Simulation summary

Y8FeGa2 (C2/m) was studied in MACE-MPA-0 (machine-learned potential), where its volume equals 26.2 Å³/atom.

Within PET-OMat-S (machine-learned potential), Co2Ni3PtSi6 (Pm, #6) is found to have a volume of 12.1 Å³/atom.

HfPdAs (P-62m, #189) was studied in r2SCAN, where its volume equals 17.0 Å³/atom.

Within PBEsol, RhPdAs (P4/nmm, #129) is found to have a volume of 15.2 Å³/atom.

AlB2N3 (P63/mcm) was studied in rVV10, where its volume equals 11.3 Å³/atom.

Within PBEsol, IrRhZnSi (F-43m, #216) is found to have a volume of 12.9 Å³/atom.

Ti8Si2C3N (Cm) was studied in HSEsol, where its volume equals 12.1 Å³/atom.

Within r2SCAN, Mg2Cd4Se2S3Te (Cm) is found to have a volume of 27.2 Å³/atom.